{"formula": "phi-AgIn2", "sg": "I4/mcm", "case": "Ta substituting for Ag, 1 in 8", "xc": "DFT-LDA", "average DOS within approximately ±0.4 eV of the Fermi level [states/eV per atom]": 0.480}
{"formula": "LiNbO3-type ZnGeO3", "sg": "R3c", "case": "As substituting for Zn, 1 in 8", "xc": "r²SCAN", "remark": "doubtful", "ΔE_sub [eV]": 4.55}
{"formula": "AuCu3-type YSn3(111) surface", "case": "5.4 Å film", "xc": "GGA-PBEsol", "γ_surf [J/m²]": 0.64}
{"formula": "triclinic Ga7 In1 Se7 Te1", "sg": "P1, #1", "case": "v(Se)× center (site 5 of 7), 32-atom cell", "xc": "rev-vdW-DF2", "mean outward NN displacement Δr around the defect [Å]": -0.106, "maximum atomic displacement in the host lattice [Å]": 0.396}
{"formula": "HfIr2Zn", "sg": "Fm-3m", "case": "(110) surface, 8.8 Å film", "xc": "vdW-DF3-opt2", "average DOS within approximately ±0.2 eV of the Fermi level [states/eV per atom]": 0.468}
{"formula": "Al4As3Sb", "sg": "I-42m", "case": "S substituting for As (site 1 of 2), 1 in 15", "xc": "SevenNet-0 (machine-learned potential)", "ΔE_sub [eV]": -0.46}
{"formula": "La10Ge3As3", "sg": "P31m", "case": "neutral H interstitial, 48-atom cell, from the pure elements", "xc": "HSE", "remark": "doubtful: it includes the strain energy of another functional's geometry", "ΔEf [eV]": -1.06}
{"formula": "trigonal Ag1 Cu6 Pd11 Y18", "sg": "P31m, #157", "xc": "r²SCAN", "average DOS within approximately ±0.4 eV of the Fermi level [states/eV per atom]": 0.630}
{"formula": "Nb2WRuO8", "sg": "Cmmm", "case": "(010) surface, 6.9 Å film", "xc": "r²SCAN", "average DOS within approximately ±0.2 eV of the Fermi level [states/eV per atom]": 0.489}
{"formula": "tetragonal Ag1 Ba1 O2", "sg": "P4/mmm, #123", "case": "Ag(Ba)× center, 32-atom cell", "xc": "GGA-PBEsol", "average DOS within approximately ±0.4 eV of the Fermi level [states/eV per atom]": 0.477}
{"formula": "N1 Ni1 Si1 Y1", "case": "thin (100)-oriented layer, about 7 Å thick (on the ordered crystal's own axes), with Fe for the outermost Ni", "xc": "r²SCAN", "net spin moment [μB per atom]": 0.25}
{"formula": "monoclinic As2O3 (arsenious oxide)", "sg": "P2_1, #4", "xc": "HSE06+D3", "calculated band-gap energy [eV]": 4.65, "experiment": "As2O3 (monoclinic, P21/c): band gap = 4.0 eV"}